r²SCAN molecular dynamics run on initially clean Al(100) with 12.6 F atoms added per nm², recoil ejection of AlF from the surface, kick along the outward normal to the group AlF as a whole with ligands that it shared with its neighbours, which has 5 Al-F, 2 Al-Al and 1 F-Al bonds to the surface and whose Al lies 1.16 Å below the highest atom, 1.27 nm² cell at 0 K, one trajectory after a recoil of 13.35 eV finished: rise of the AlF (at 7.27 fs) = 0.53 Å, rise of the AlF (at 15.98 fs) = 1.05 Å, rise of the AlF (at 24.77 fs) = 1.50 Å, rise of the AlF (at 36.08 fs) = 2.03 Å, rise of the AlF (at 47.72 fs) = 2.54 Å, rise of the AlF (at 59.19 fs) = 3.01 Å